Computed values

| formula | space group | system | theory | remark | result |
|---|---|---|---|---|---|
| hexagonal HfNbCSn | P6$_{3}$mc, hexagonal | - | PBEsol | - | average DOS within approximately ±0.2 eV of the Fermi level 0.517 states/eV per atom; Voigt–Reuss–Hill shear modulus 79.49 GPa; Hill-averaged Young's modulus 205.4 GPa; elastic modulus C$_{11}$ 243.1 GPa; elastic modulus C$_{12}$ 130.4 GPa; elastic modulus C$_{13}$ 113.1 GPa |
| tetragonal intermetallic CdAu$_{5}$Al | P4/mmm, tetragonal | - | r2SCAN | - | average DOS within approximately ±0.2 eV of the Fermi level 0.275 states/eV per atom |
| TaRu5Si4 | P4/mmm | - | LDA | - | average DOS within approximately ±0.2 eV of the Fermi level 0.361 states/eV per atom |
| tetragonal intermetallic ZrPt$_{2}$Cu | I4/mmm, tetragonal | fixed TiPt$_{2}$Cu cell | TM | - | average DOS within approximately ±0.2 eV of the Fermi level 0.354 states/eV per atom; mean carrier speed at the Fermi energy 5.954 10⁵ m/s |
| tetragonal intermetallic LaTi$_{2}$CoPd | I4mm, tetragonal | - | HSE06 | - | average DOS within approximately ±0.2 eV of the Fermi level 0.621 states/eV per atom |
| ZrNbSi2As2 | P4mm | on the lattice of TiNbSi2As2 | rev-vdW-DF2 | - | average DOS within approximately ±0.2 eV of the Fermi level 0.268 states/eV per atom |
| tetragonal intermetallic Ni$_{2}$CuIn | P4/mmm, tetragonal | - | r2SCAN | - | average DOS within approximately ±0.2 eV of the Fermi level 0.338 states/eV per atom |
| orthorhombic intermetallic TaPd$_{2}$ | Immm, orthorhombic | - | r2SCAN | - | average DOS within approximately ±0.2 eV of the Fermi level 0.557 states/eV per atom; mean carrier speed at the Fermi energy 5.361 10⁵ m/s; direction-averaged Drude plasma frequency 5.485 eV; direction-averaged resistivity scaling figure of merit (ρ$_{0λ}$) 9.780 10⁻¹⁶ Ω m² |
| hexagonal BaAsSi | P$\bar{6}$m2, hexagonal | - | PBEsol | - | average DOS within approximately ±0.2 eV of the Fermi level 0.501 states/eV per atom; mean carrier speed at the Fermi energy 6.398 10⁵ m/s; direction-averaged Drude plasma frequency 4.996 eV; basal-plane Drude plasma energy ħω_p 5.615 eV; intraband plasma frequency ω$_{p}$ (E ∥ c) 3.437 eV; direction-averaged resistivity scaling figure of merit (ρ$_{0λ}$) 15.34 10⁻¹⁶ Ω m² |
| Ag2Ni3As | R-3m | - | optB88-vdW | - | average DOS within approximately ±0.2 eV of the Fermi level 0.694 states/eV per atom |
| cubic intermetallic ScPdCdZn | F$\bar{4}$3m, cubic | - | PBEsol | - | average DOS within approximately ±0.2 eV of the Fermi level 0.569 states/eV per atom; mean carrier speed at the Fermi energy 5.488 10⁵ m/s; Voigt–Reuss–Hill shear modulus 21.18 GPa; Hill-averaged Young's modulus 59.62 GPa; elastic modulus C$_{11}$ 115.8 GPa; elastic modulus C$_{12}$ 103.5 GPa |
| orthorhombic intermetallic TaRh | Cmcm, orthorhombic | - | HSE06 | - | average DOS within approximately ±0.2 eV of the Fermi level 0.481 states/eV per atom; mean carrier speed at the Fermi energy 4.233 10⁵ m/s |
| cubic intermetallic Ni$_{7}$Ag | Fm$\bar{3}$m, cubic | - | r2SCAN | doubtful | average DOS within approximately ±0.2 eV of the Fermi level 1.175 states/eV per atom |
| trigonal intermetallic Ru$_{3}$Cu$_{2}$Ag | P3m1, trigonal | - | r2SCAN | - | average DOS within approximately ±0.2 eV of the Fermi level 0.858 states/eV per atom; near-E$_{F}$ spin polarization -5.18 %; max. atomic spin moment m$_{s}$ 1.090 Bohr magnetons; direction-averaged Drude plasma frequency 6.192 eV; basal-plane Drude plasma energy ħω_p 6.871 eV; intraband plasma frequency ω$_{p}$ (E ∥ c) 4.538 eV |
| TiPd2 | Immm | - | PBEsol | - | average DOS within approximately ±0.2 eV of the Fermi level 0.557 states/eV per atom; mean carrier speed at the Fermi energy 3.854 10⁵ m/s; direction-averaged Drude plasma frequency 4.343 eV; direction-averaged resistivity scaling figure of merit (ρ$_{0λ}$) 12.56 10⁻¹⁶ Ω m² |
| AgGa2Ge | P4/mmm | on the lattice of MgGa2Ge | LDA | - | average DOS within approximately ±0.2 eV of the Fermi level 0.366 states/eV per atom |
| hexagonal intermetallic NiCu | P$\bar{6}$m2, hexagonal | fixed PdCu cell | LDA | - | average DOS within approximately ±0.2 eV of the Fermi level 1.347 states/eV per atom; mean carrier speed at the Fermi energy 2.280 10⁵ m/s; near-E$_{F}$ spin polarization -36.26 %; max. atomic spin moment m$_{s}$ 0.207 Bohr magnetons |
| AgTeF6 | Fm-3m | +2.4% biaxial strain in the (111) plane, other dimensions held | r2SCAN+rVV10 | - | average DOS within approximately ±0.2 eV of the Fermi level 0.198 states/eV per atom |
| rhombohedral intermetallic YPt$_{2}$Al | R$\bar{3}$m, rhombohedral | - | PBEsol+SOC | - | average DOS within approximately ±0.2 eV of the Fermi level 0.464 states/eV per atom; mean carrier speed at the Fermi energy 5.753 10⁵ m/s |
| cubic Ag$_{2}$Sb (silver antimonide) | Fm$\bar{3}$m, cubic | - | WC | - | average DOS within approximately ±0.2 eV of the Fermi level 0.388 states/eV per atom; mean carrier speed at the Fermi energy 8.924 10⁵ m/s |
| Zr2SSe2Te | P3m1 | - | HISS+SOC | - | average DOS within approximately ±0.2 eV of the Fermi level 0.129 states/eV per atom |
| LaIrAl5 | P4/mmm | - | SCAN+rVV10 | - | average DOS within approximately ±0.2 eV of the Fermi level 0.252 states/eV per atom |
| HfCuNiAl | F-43m | - | r2SCAN | - | average DOS within approximately ±0.2 eV of the Fermi level 0.408 states/eV per atom; mean carrier speed at the Fermi energy 4.327 10⁵ m/s; direction-averaged Drude plasma frequency 3.887 eV; direction-averaged resistivity scaling figure of merit (ρ$_{0λ}$) 15.49 10⁻¹⁶ Ω m² |
| Ti5Ga | Cmmm | +2% uniaxial strain along [001] | LDA | - | average DOS within approximately ±0.2 eV of the Fermi level 1.340 states/eV per atom |